Calculations on gaseous SnH2F2 with PBE0-D3(BJ) yield a r(Sn-H) between the central atom and the ligand of 1.694 angstrom, a r(Sn-F) between the central atom and the ligand of 1.911 angstrom, an intrinsic atomic orbital (IAO) charge of the central Sn atom of 1.49 e and a net atomic charge of the central tin atom by Bader partitioning of 2.04 e.

Calculations on the NH-decorated oxygen vacancy close to the a-SiO2/a-InGaZnO4 interface in model 2 (0.5 Å into the amorphous InGaZnO4 from interface 2) with r2SCAN (remark: one site in one model; the defect moves or rebonds away from this site; a lower structure may be missing; not checked against measurements) yield a passivation reaction energy (negative if exothermic) exchanging atoms with N2 molecules and H2 molecules, Fermi level at mid-gap of amorphous InGaZnO4 of 0.61 eV and a passivation energy by reaction with NH3 and release of H2, negative if exothermic, Fermi level at midgap of amorphous InGaZnO4 of 1.60 eV.